DFT results

orthorhombic AlGaS₃ [Cmc2₁, No. 36]; r²SCAN+rVV10 and r²SCAN (remark: signs depend on the cell's orientation); piezoelectric tensor component e15: -0.28 C m⁻²; piezoelectric tensor component e24: -0.08 C m⁻²; piezoelectric tensor component e31: -0.19 C m⁻²; piezoelectric tensor component e32: -0.05 C m⁻²; piezoelectric tensor component e33: 0.07 C m⁻²